First-principles data

1. Mn3ZnC (Pm-3m): r2SCAN meta-GGA V/N 12.6 Å3/atom
2. Mg3Ga2Ge3 (Pnma): r2SCAN meta-GGA V/N 19.4 Å3/atom
3. Sr5Bi3 (P63/mcm): r2SCAN+rVV10 V/N 37.9 Å3/atom
4. Mg2AlSbN4 (Pmn21): HSE06 hybrid DFT V/N 12.5 Å3/atom
5. FeCo8Ni23 (P4/mmm): r2SCAN meta-GGA V/N 10.7 Å3/atom
6. Na3ZnF6 (P21/c): r2SCAN+rVV10 V/N 12.0 Å3/atom
7. SmCu4Ag (F-43m): r2SCAN meta-GGA V/N 15.2 Å3/atom
8. Ti3W13 (Pm-3m): r2SCAN meta-GGA V/N 15.8 Å3/atom
9. Mn3Ir5 (Cmmm): r2SCAN meta-GGA V/N 13.8 Å3/atom
10. Co16CrGe7O32 (P-43m): HSE06 hybrid DFT V/N 10.3 Å3/atom
11. Y8TcSi7O28 (P1): PBE0 V/N 13.1 Å3/atom
12. KDyTiO4 (Pbcm): r2SCAN meta-GGA V/N 13.4 Å3/atom
13. CoTi4S8 (C2/m): r2SCAN meta-GGA V/N 17.7 Å3/atom
14. Sr2Pd6As (C2/m): r2SCAN meta-GGA V/N 19.1 Å3/atom
15. Ti4AlC3 (P63/mmc): GGA-PBEsol V/N 11.8 Å3/atom
16. Ba2PbB6O12 (R-3): r2SCAN meta-GGA V/N 13.4 Å3/atom
17. MnFeAl4 (P4/mmm), no spin: r2SCAN meta-GGA V/N 12.7 Å3/atom
18. Be2Sn2As3P (C2): r2SCAN meta-GGA V/N 21.6 Å3/atom
19. Mg(BF4)F (C2/c): r2SCAN meta-GGA V/N 11.6 Å3/atom
20. Zr3BiTe (P21/m): r2SCAN meta-GGA V/N 25.0 Å3/atom
21. NaTl7Sn8P8S32 (P1): HSEsol V/N 24.4 Å3/atom
22. Gd3Y13O24 (P1): r2SCAN meta-GGA V/N 15.1 Å3/atom
23. Nb2Se9 (P-1): r2SCAN+rVV10 V/N 26.0 Å3/atom
24. Zr3Sb (I-4): r2SCAN meta-GGA V/N 23.2 Å3/atom